First-principles data

HSE gives the (100) surface of Mg2ZnO3 in Cmc21 (9.8 Å film) a mean distance to the closest neighbouring atom of 1.931 Å, a film thickness t from the outermost nuclear positions of 8.180 Å and a shortest interatomic distance d_min of 1.890 Å.
r²SCAN gives a substitutional lead impurity at the indium site in rock-salt indium monotelluride (site fraction 1/16) an average DOS within approximately ±0.4 eV of the Fermi level of 0.428 states/eV per atom.
HSE predicts that the (010) surface of Fe2Hf3Si4 in C2/m (3.9 Å film) has an average DOS within approximately ±0.2 eV of the Fermi level of 0.196 states/eV per atom, a spin polarization near the Fermi level of 23.61 % and a maximum site-projected spin moment of 2.774 μ_B.
r²SCAN gives a substitutional bromine impurity at the selenium site in trigonal HfPtS₂Se₂ in P3̄m1 (site fraction 1/8) (remark: doubtful: it includes the strain energy of another functional's geometry) an energy of substitution of 0.79 eV.
r²SCAN predicts that a substitutional silver impurity at the vanadium site in C15 TaV₂ (site fraction 1/16) has an average DOS within approximately ±0.4 eV of the Fermi level of 0.785 states/eV per atom.
HSE predicts that a neutral strontium-on-barium antisite in trigonal Ba₂SrAu₆ in P3̄1m (supercell of 27 atoms) (remark: doubtful: the average over energy may be far from the value at the Fermi level itself, and can even change the other way) has an average DOS within approximately ±0.4 eV of the Fermi level of 0.284 states/eV per atom.
r²SCAN predicts that the (110) cubic TiVRuSn surface in F4̄3m (11.1 Å thick layer) has a surface energy per unit area of 1.96 J/m².
GGA-PBEsol gives the (112̄0) trigonal MgPbSnSe₃ surface in P3m1 (8.3 Å thick layer) a surface energy per unit area of 0.35 J/m².
HSE12s+SOC gives the (110) cubic Nb₂VW surface in Fm3̄m (9.0 Å thick layer) an electron work function of 4.70 eV.
r²SCAN predicts that a neutral Sr vacancy in SrCu3O4 in Cmmm (32-atom cell) (remark: doubtful) has a total spin moment per cell of 2.001 μ_B and a maximum site-projected spin moment of 0.527 μ_B.
DFT-LDA gives a (111) film of Pd2Ni6N (about 8 Å thick (on the ordered crystal's own axes)) an average DOS within approximately ±0.2 eV of the Fermi level of 1.467 states/eV per atom.
HSE gives a substitutional silver impurity at the copper site in tetragonal BaYCuNiO₅ in P4mm (site fraction 1/4) (remark: doubtful: it includes the strain energy of another functional's geometry) an energy of substitution of -2.67 eV.
GGA-PBEsol gives the (100) orthorhombic W₇Ag surface in Cmmm (7.9 Å thick layer) a surface energy per unit area of 3.61 J/m².
r²SCAN predicts that monoclinic Y₂PtGa₂ in C2/m has a shortest interatomic distance d_min of 2.531 Å.
PBEsol+DMFT gives orthorhombic VFe₂SnPb₂ in Amm2 a maximum dynamically screened moment of a d shell in the paramagnetic state of 2.065 μ_B and a highest instantaneous on-site magnetic moment of the d electrons of 2.449 μ_B.
HSE gives the (010) monoclinic Mg₂CdTe₃ surface in Cc (6.8 Å thick layer) a CBM depth below vacuum of 3.24 eV.
HSE predicts that the (110) tetragonal Sc₅MnCu₄ surface in P4/mmm (4.5 Å thick layer) (remark: doubtful) has a total magnetic moment per atom of 0.28 μ_B/atom.
GGA-PBEsol predicts that monoclinic Ti₇PtAg₄ in C2/m (remark: doubtful) has a total magnetic moment per atom of 0.28 μ_B/atom.
optB86b-vdW gives a substitutional nickel impurity at the rhodium site in a sheet of RhSbS₃ (site fraction 1/8) (remark: doubtful: it includes the strain energy of another functional's geometry) an energy of substitution of 0.61 eV.
PET-OMAD-S (machine-learned potential) gives the (11-20) surface of SrMgAuAg in R3m (14.0 Å film) a surface energy per unit area of 0.74 J/m².
HSEsol predicts that a substitutional fluorine impurity at the oxygen site in tetragonal NaBa₂O₆I in I4/mmm (site fraction 1/18) has a theoretical largest eigenvalue gap in the neighborhood of the Fermi level of 1.530 eV, a theoretical gap between the highest occupied and lowest unoccupied levels of 1.427 eV, a total spin moment per cell of 1 μ_B and a maximum site-projected spin moment of 0.216 μ_B.
DFT-LDA predicts that cubic Sc₃SnO in Pm3̄m has an average DOS within approximately ±0.4 eV of the Fermi level of 0.895 states/eV per atom.
HSE predicts that orthorhombic CdZn₃S₃Te in Imm2 has a crystallographic density D_x of 4.716 g/cm^3, a mean distance to the closest neighbouring atom of 2.426 Å, a length of lattice vector a of 8.076 Å, a b of 8.126 Å, a unit cell dimension c of 11.43 Å and a mean interatomic distance between sulfur and its 4 nearest neighbouring atoms of 2.437 Å.
HSE gives the (101̄1) rhombohedral Mo₃N₂ surface in R3̄m (9.8 Å thick layer) a theoretical VBM–CBM gap of 0.00 eV.
r²SCAN predicts that orthorhombic RuWO₅ in Pmma has a volume of 12.9 Å³ per atom.
vdW-DF-cx predicts that a nanosheet of triclinic GaS₂ in P1̄ (layer count 1) has an IP of 4.81 eV.
TM gives a substitutional indium impurity at the manganese site (next to 4 Br and 2 S) in monoclinic MnBiS₂Br in C2/m (site fraction 1/6) (remark: not the ground state) a total spin moment per cell of 24 μ_B and a maximum site-projected spin moment of 4.393 μ_B.
GGA-PBEsol gives orthorhombic YIrSn in Pnma a heat of formation of -0.85 eV/atom.
HSE predicts that the (110) surface of YbPdBi in F-43m (9.4 Å film) has a theoretical VBM–CBM gap of 0.00 eV.
HSE predicts that a neutral missing platinum atom in tetragonal Tl₂PtCl₅Br in I4mm (36 atoms per supercell, pure elements as reference) has an energy of formation of 4.19 eV.
DFT-LDA predicts that a nanosheet of CdI2-type silicon disulfide (3L) has an IP of 6.51 eV.
GGA-PBEsol predicts that Ga substituting for Sn in SnGe2Si5 in Amm2 (1 in 4) has an energy of substitution of -0.19 eV.